Computed values

Co-Pt-Ni-Al compound Co$_2$PtNiAl$_2$ in No. 115; DFT-PBEsol; lattice constant a: 3.879 Å; lattice constant c: 5.534 Å; density: 8.489 g/cm³; mean distance to the nearest neighbour: 2.369 Å; mean distance from Al to its 8 nearest neighbours: 2.383 Å
AlBNP in No. 25; MS-B86bl; volume: 11.3 Å³/atom
cesium palladium copper chloride (Cs$_2$PdCuCl$_6$) in No. 139; r2SCAN+rVV10; density of states within about 0.4 eV of the Fermi level: 0.263 states/eV per atom
SiGeO$_4$ in No. 9; DFT (r2SCAN); longest distance from Si to its first shell of neighbours: 1.623 Å
Be2Ge2BiSb3 in C2; TM (remark: doubtful: it includes the strain energy of another functional's geometry); formation energy: 0.15 eV/atom
K$_4$Cu$_4$SeS$_3$ in No. 44, (010) in-plane biaxial strain of +1.2%; hybrid DFT (HSE06); volume: 23.1 Å³/atom
lanthanum mercury hafnium arsenide (LaHgHfAs$_3$) in No. 11; DFT-PBEsol; volume: 22.3 Å³/atom
strontium palladium oxide (SrPdO$_3$) in No. 182; SG4 (remark: doubtful); mean electron effective mass: 2.19 m_e
Ir4As4TeSe3 in R3; hybrid DFT (HSE06); calculated band gap: 1.83 eV
Mo-Cu compound MoCu$_4$ in No. 87; DFT-PBEsol; resistivity from phonons at 300 K (in the basal plane): 49.40 μΩ cm; resistivity from phonons at 300 K (along c): 35.59 μΩ cm; electron-phonon coupling constant λ: 0.333; electrons' mean free path at 300 K: 3.072 nm
Ca-Mg-Pt-Al compound CaMgPt$_2$Al in No. 119; optPBE-vdW; lowest optical phonon at the zone centre (negative if imaginary): 90.02 cm⁻¹
Sc-Ni-Al compound Sc$_2$NiAl in No. 123, lattice parameters set to Sc$_2$NiIn values; PBEsol+DMFT; calculated band gap: 0.00 eV
scheelite-type yttrium orthovanadate, uniaxial [001] strain of +1%; AM05; calculated band gap: 2.82 eV; vs experimental value: unstrained YVO4 (I41/amd): band gap = 3.8 eV
RuWCN in No. 109; vdW-DF2; volume: 11.6 Å³/atom
potassium metatitanate (K$_2$TiO$_3$) in No. 44; optB88-vdW; hole mass (harmonic mean over directions): 2.442 m_e
Rb$_2$CuBr$_3$Cl in No. 38; DFT-PBEsol (remark: not the ground state); net magnetic moment: 0.13 μB/atom
InSbO$_3$ in No. 160; mBJ; mean electron effective mass: 0.60 m_e
Ti-Ir-Cu compound TiIrCu$_2$ in No. 123; DFT-PBEsol; elastic constant C13: 169.9 GPa; elastic constant C33: 257.5 GPa; elastic constant C44: 116.4 GPa; Drude plasma energy (mean over directions): 3.974 eV; Drude plasma energy (in the basal plane): 4.436 eV; Drude plasma energy (along c): 2.830 eV
VMo3 in Fm-3m; DFT (r2SCAN); density: 9.346 g/cm³; mean distance to the nearest neighbour: 2.694 Å; lattice constant a: 6.221 Å; mean distance from Mo to its 8 nearest neighbours: 2.694 Å; mean distance from V to its 8 nearest neighbours: 2.694 Å
LaNiAs in I41md, on the lattice of LaPtAs; DFT-PBEsol (remark: without LO-TO splitting); highest zone-center phonon frequency: 197 cm-1
inverse Heusler Mn$_2$RuSn in No. 216, (111) in-plane biaxial strain of -1%; BEEF-vdW; net magnetic moment: 1.82 μB/atom
Cu4TaNb3O12 in C2; hybrid DFT (HSE06); volume: 14.1 Å³/atom
aluminum tin telluride (AlSnTe$_3$) in No. 162, (0001) in-plane biaxial strain of -2%; LDA (VWN); calculated smallest direct gap: 0.645 eV
lithium gold arsenide (LiAuAs$_2$) in No. 12; DFT (r2SCAN); density: 6.911 g/cm³; mean distance to the nearest neighbour: 2.527 Å; lattice constant b: 3.554 Å; lattice constant c: 5.538 Å; β of the conventional cell: 112.0 °; mean distance from the As site to its 6 nearest neighbours: 2.623 Å
Ni-Cu-In compound NiCu$_2$In$_4$ in No. 166; hybrid DFT (HSE06) (remark: without LO-TO splitting); highest zone-center phonon frequency: 226 cm-1
RbKAgTiOF$_5$ in No. 44; v2-sregTM (remark: doubtful); hole mass (harmonic mean over directions): 1.687 m_e
MgTaAu2 in I4/mmm; OFR2; volume: 17.2 Å³/atom
ZnSbP in No. 24; hybrid DFT (HSE06); formation energy: -0.09 eV/atom
cobalt monogermanide (CoGe) in No. 62; MS-B86bl; density of states within about 0.2 eV of the Fermi level: 0.762 states/eV per atom
NaMgZnBO3Br2 in R3; hybrid DFT (HSE06); formation energy: -2.09 eV/atom
MnGa in Cmcm; PET-OMat-S (machine-learned potential) (remark: without LO-TO splitting); highest zone-center phonon frequency: 263 cm-1
HfSe2 in R-3m, at 0.5 GPa; revPBE0; calculated band gap: 1.71 eV; vs experimental value: HfSe2 (P-3m1) at ambient pressure: band gap = 1.13 eV